Calculated properties

Task: estimate the SevenNet-0 (machine-learned potential) result for ordered CoGa0.75Al0.25 (P4/mmm).
Answer: V/N 12 A^3/atom